Calculated properties

compound	case	functional	remark	upper edge of the ALD window within the scanned range of 50 to 400 °C [°C]
thermal ALD process Ni(CH<sub>2</sub>CHCH<sub>2</sub>)<sub>2</sub> → Si<sub>2</sub>H<sub>6</sub> for NiSi on NiSi(010) with mixed Ni/Si termination, axes b < a < c	doses: 10 Pa for 2 s then 100 Pa for 10 s, with 5 s purges	a mean-field microkinetic model on optB88-vdW//rev-vdW-DF2 (worse than guessing on published processes)	this model missed its lab check; growth from the precursor alone may be false; the precursor already loosens a ligand as it lands; the model has no sink for the precursor's carbon, so any that stays limits growth; no sign that the precursor is stable; saturation is unsure, as dense layers rebuild the surface; near this end, the deposit may be partly another silicide or the metal; near this end, the cycles swing, perhaps falsely, and their mean is taken	50